First-principles data

hybrid DFT (HSE06) gives PtIrGe (F-43m) a calculated VBM–CBM gap of 0.00 eV. LDA+SOC predicts that Zr3S5Te (P3m1) has a calculated VBM–CBM gap of 0.00 eV. OFR2 gives Heusler alloy Ru2TiGe (+5.4% shear strain between [110] and [001]) a calculated VBM–CBM gap of 0.00 eV. r2SCAN0 predicts that ZrSiC2 (P3m1) (-2.4% biaxial strain in the (0001) plane) has a calculated VBM–CBM gap of 1.78 eV.